{"formula": "cassiterite (SnO₂)", "xc": "SevenNet-0 (machine-learned potential)", "wavenumber of the lowest-lying optical phonon at the Brillouin zone centre (negative if imaginary) [1/cm]": 109.8}
{"formula": "orthorhombic AlTaO₄", "sg": "No. 65", "case": "+3.6% shear strain between [100] and [001]", "xc": "WC", "wavenumber of the lowest-lying optical phonon at the Brillouin zone centre (negative if imaginary) [1/cm]": 98.17}
{"formula": "cuprite (Cu₂O)", "xc": "LDA+U", "wavenumber of the lowest-lying optical phonon at the Brillouin zone centre (negative if imaginary) [1/cm]": 74.07}
{"formula": "orthorhombic YPb₂TaO₆", "sg": "No. 38", "case": "+4.5% uniaxial strain along [010]", "xc": "r2SCAN+rVV10", "wavenumber of the lowest-lying optical phonon at the Brillouin zone centre (negative if imaginary) [1/cm]": 40.99}
{"formula": "hexagonal WMoSe₂Te₂", "sg": "No. 187", "case": "-2.25% biaxial strain in the (0001) plane", "xc": "r2SCAN+D3(BJ)", "wavenumber of the lowest-lying optical phonon at the Brillouin zone centre (negative if imaginary) [1/cm]": 25.22}
{"formula": "Janus SnSSe", "case": "+1.2% uniaxial strain along [11-20]", "xc": "PBE+D3(BJ)", "wavenumber of the lowest-lying optical phonon at the Brillouin zone centre (negative if imaginary) [1/cm]": 141.2}
{"formula": "ReO3-type WO₃", "xc": "r2SCAN", "remark": "doubtful", "wavenumber of the lowest-lying optical phonon at the Brillouin zone centre (negative if imaginary) [1/cm]": -313.4}
{"formula": "orthorhombic SiC", "sg": "No. 44", "xc": "PBE", "wavenumber of the lowest-lying optical phonon at the Brillouin zone centre (negative if imaginary) [1/cm]": 307.3}
{"formula": "rhombohedral BaHgS₂", "sg": "No. 166", "xc": "PBEsol", "wavenumber of the lowest-lying optical phonon at the Brillouin zone centre (negative if imaginary) [1/cm]": 59.39}
{"formula": "InAlN2", "sg": "Pmn21", "case": "at 6 GPa", "xc": "MACE-MPA-0 (machine-learned potential)", "wavenumber of the lowest-lying optical phonon at the Brillouin zone centre (negative if imaginary) [1/cm]": 98.70}
{"formula": "LaLuO3", "sg": "P3m1", "xc": "PBEsol", "wavenumber of the lowest-lying optical phonon at the Brillouin zone centre (negative if imaginary) [1/cm]": 100.0, "average ε_∞": 4.606, "directionally averaged long-wavelength refractive index": 2.146, "refractive index difference n_e − n_o": -0.035}
{"formula": "GaAlP2", "sg": "P3m1", "case": "-3% uniaxial strain along [11-20], other dimensions held", "xc": "r2SCAN", "wavenumber of the lowest-lying optical phonon at the Brillouin zone centre (negative if imaginary) [1/cm]": 93.29, "average ε_∞": 8.280, "directionally averaged long-wavelength refractive index": 2.877}
{"formula": "trigonal CuCo₂", "sg": "No. 164", "xc": "EAM (force field)", "wavenumber of the lowest-lying optical phonon at the Brillouin zone centre (negative if imaginary) [1/cm]": 102.8}
{"formula": "monoclinic Ni₈SiGe₇", "sg": "No. 6", "xc": "SevenNet-0 (machine-learned potential)", "wavenumber of the lowest-lying optical phonon at the Brillouin zone centre (negative if imaginary) [1/cm]": 52.52}
{"formula": "CdZnSe2", "sg": "R3m", "case": "on the lattice of CdZnS2", "xc": "PBEsol", "wavenumber of the lowest-lying optical phonon at the Brillouin zone centre (negative if imaginary) [1/cm]": 13.20}
{"formula": "V2MnCoAs2", "sg": "R3m", "case": "-3% biaxial strain in the (11-20) plane", "xc": "PET-OMat-S (machine-learned potential)", "wavenumber of the lowest-lying optical phonon at the Brillouin zone centre (negative if imaginary) [1/cm]": 129.1}
{"formula": "monoclinic In₄P₂AsSb", "sg": "No. 8", "xc": "PBEsol", "wavenumber of the lowest-lying optical phonon at the Brillouin zone centre (negative if imaginary) [1/cm]": 36.46}
{"formula": "orthorhombic NbAlB₄", "sg": "No. 47", "xc": "PBE", "wavenumber of the lowest-lying optical phonon at the Brillouin zone centre (negative if imaginary) [1/cm]": 174.6}
{"formula": "tetragonal TiRuIrAl", "sg": "No. 99", "case": "at 9 GPa", "xc": "optB88-vdW", "wavenumber of the lowest-lying optical phonon at the Brillouin zone centre (negative if imaginary) [1/cm]": 143.7}
{"formula": "hcp Li", "sg": "P63/mmc", "case": "+2% uniaxial strain along [11-20]", "xc": "PET-MAD-S 1.6 (machine-learned potential)", "wavenumber of the lowest-lying optical phonon at the Brillouin zone centre (negative if imaginary) [1/cm]": 130.7}
{"formula": "Fe9Co5Ni2", "sg": "P4/mmm", "xc": "MEAM (force field)", "wavenumber of the lowest-lying optical phonon at the Brillouin zone centre (negative if imaginary) [1/cm]": 68.67}
{"formula": "hexagonal TiO₂", "sg": "No. 180", "xc": "PBE", "wavenumber of the lowest-lying optical phonon at the Brillouin zone centre (negative if imaginary) [1/cm]": 11.80}
{"formula": "rhombohedral CdHgS₂", "sg": "No. 160", "xc": "PET-OMat-S (machine-learned potential)", "wavenumber of the lowest-lying optical phonon at the Brillouin zone centre (negative if imaginary) [1/cm]": 32.69}
{"formula": "orthorhombic MgCd₂SnO₄", "sg": "No. 38", "xc": "MACE-MPA-0+D3(BJ) (machine-learned potential)", "remark": "doubtful: it relaxed to a cell whose proportions differ from the given one's by over 8%", "wavenumber of the lowest-lying optical phonon at the Brillouin zone centre (negative if imaginary) [1/cm]": 32.61}
{"formula": "LiPt3B", "sg": "P6/mmm", "xc": "PET-OMat-S (machine-learned potential)", "wavenumber of the lowest-lying optical phonon at the Brillouin zone centre (negative if imaginary) [1/cm]": 45.27}
{"formula": "Ge2SSe3", "sg": "C2", "case": "+1.6% uniaxial strain along [001], other dimensions held", "xc": "r2SCAN", "wavenumber of the lowest-lying optical phonon at the Brillouin zone centre (negative if imaginary) [1/cm]": 58.47, "average ε_∞": 6.117, "directionally averaged long-wavelength refractive index": 2.473}
{"formula": "trigonal Cd₃ZnSe₂Te₂", "sg": "No. 156", "case": "-4.5% uniaxial strain along [0001]", "xc": "SevenNet-0 (machine-learned potential)", "wavenumber of the lowest-lying optical phonon at the Brillouin zone centre (negative if imaginary) [1/cm]": 23.28}
{"formula": "1T-TaS2", "sg": "P-3m1", "xc": "PBE+D3(BJ)", "wavenumber of the lowest-lying optical phonon at the Brillouin zone centre (negative if imaginary) [1/cm]": 228.5}
{"formula": "tetragonal ReFePdNi₅", "sg": "No. 123", "xc": "MACE-MPA-0 (machine-learned potential)", "wavenumber of the lowest-lying optical phonon at the Brillouin zone centre (negative if imaginary) [1/cm]": 108.5}
{"formula": "orthorhombic Li₂Ca₂PAs", "sg": "No. 25", "xc": "PET-MAD-S 1.6 (machine-learned potential)", "wavenumber of the lowest-lying optical phonon at the Brillouin zone centre (negative if imaginary) [1/cm]": 68.10}
{"formula": "trigonal MnCoPt", "sg": "No. 156", "xc": "MACE-MPA-0 (machine-learned potential)", "remark": "doubtful", "wavenumber of the lowest-lying optical phonon at the Brillouin zone centre (negative if imaginary) [1/cm]": 23.14}
{"formula": "Sn3SSe2", "sg": "P-3m1", "case": "at 1.5 GPa", "xc": "PBEsol", "wavenumber of the lowest-lying optical phonon at the Brillouin zone centre (negative if imaginary) [1/cm]": 57.59}